First-principles data

[DFT (PBE)] CdHgZnTe3 (space group Imm2), (010) surface, 4.6 Å film: average nearest-neighbor distance ⟨d_NN⟩ = 2.705 Å, distance between the top and bottom atomic planes of the slab = 2.816 Å, shortest interatomic distance d_min = 2.597 Å
[PBE+D3(BJ)] BiPTa2O4S4 (space group Cm), nanosheet, 2 layers thick: average nearest-neighbor distance ⟨d_NN⟩ = 2.066 Å, vertical height h between the lowest and highest atoms = 7.975 Å, average interlayer distance d = 5.237 Å
[DFT (PBE)] LiBeAs, (100)-oriented slab, thickness ≈ 9 Å, indices referred to the ordered cell, Zn substituted for the outermost Li: average nearest-neighbor distance ⟨d_NN⟩ = 2.409 Å, vertical height h between the lowest and highest atoms = 7.880 Å, distance from a substituted site to the nearest host atom in the film = 2.717 Å
[DFT (PBEsol)] RuO2 (space group P4_2/mnm), (100) slab, 6.7 Å thin film: average nearest-neighbor distance ⟨d_NN⟩ = 1.907 Å, distance between the top and bottom atomic planes of the slab = 6.364 Å, shortest interatomic distance d_min = 1.893 Å
[DFT (PBEsol)] InBi (space group P4/nmm), (100) surface, 12.2 Å film: average nearest-neighbor distance ⟨d_NN⟩ = 3.118 Å, distance between the top and bottom atomic planes of the slab = 9.710 Å, shortest interatomic distance d_min = 3.082 Å
[r2SCAN meta-GGA] V2CSi (space group R-3m), (11-20) slab, 5.7 Å thin film: average nearest-neighbor distance ⟨d_NN⟩ = 2.092 Å, distance between the top and bottom atomic planes of the slab = 4.485 Å, shortest interatomic distance d_min = 1.955 Å
[r2SCAN meta-GGA] TaNbCN (space group P3m1), (11-20) slab, 4.5 Å thin film: average nearest-neighbor distance ⟨d_NN⟩ = 2.037 Å, distance between the top and bottom atomic planes of the slab = 2.947 Å, shortest interatomic distance d_min = 1.993 Å
[DFT (PBEsol)] CoNiGeSi (space group Pmm2), (110) slab, 4.4 Å thin film: average nearest-neighbor distance ⟨d_NN⟩ = 2.329 Å, distance between the top and bottom atomic planes of the slab = 2.684 Å, shortest interatomic distance d_min = 2.301 Å
[PBE+D3(BJ)] ReSSe (space group P-3m1), sheet, 2 layers: average nearest-neighbor distance ⟨d_NN⟩ = 2.441 Å, vertical height h between the lowest and highest atoms = 9.939 Å, average interlayer distance d = 6.379 Å
[DFT (PBEsol)] cuprite (Cu2O), (111) slab, 7.3 Å thin film: average nearest-neighbor distance ⟨d_NN⟩ = 1.830 Å, distance between the top and bottom atomic planes of the slab = 6.170 Å, shortest interatomic distance d_min = 1.813 Å
[DFT (PBEsol)] ordered NbAs0.5P0.5 (space group Imm2), (010) slab, 5.1 Å thin film: average nearest-neighbor distance ⟨d_NN⟩ = 2.498 Å, distance between the top and bottom atomic planes of the slab = 3.408 Å, shortest interatomic distance d_min = 2.443 Å
[PBE+D3(BJ)] TiSnS2Se2 (space group P2/m), nanosheet, 2 layers thick: average nearest-neighbor distance ⟨d_NN⟩ = 2.501 Å, vertical height h between the lowest and highest atoms = 9.093 Å, average interlayer distance d = 5.905 Å
[DFT (PBE)] CoNiSi4 (space group R-3m), (11-20) slab, 5.7 Å thin film: average nearest-neighbor distance ⟨d_NN⟩ = 2.313 Å, distance between the top and bottom atomic planes of the slab = 3.868 Å, shortest interatomic distance d_min = 2.296 Å
[DFT (PBE)] Fe3Co2Ni (space group Cmmm), (010) slab, 5.8 Å thin film: average nearest-neighbor distance ⟨d_NN⟩ = 2.427 Å, distance between the top and bottom atomic planes of the slab = 4.000 Å, shortest interatomic distance d_min = 2.385 Å
[rev-vdW-DF2] 1T-CrTe2 (space group P-3m1), nanosheet, number of layers: 1: average nearest-neighbor distance ⟨d_NN⟩ = 2.689 Å, vertical height h between the lowest and highest atoms = 3.325 Å, unit-cell edge length a = 3.662 Å
[DFT (PBE)] TiO2-II (space group Pbcn), (100) slab, 6.9 Å thin film: average nearest-neighbor distance ⟨d_NN⟩ = 1.847 Å, distance between the top and bottom atomic planes of the slab = 6.641 Å, shortest interatomic distance d_min = 1.781 Å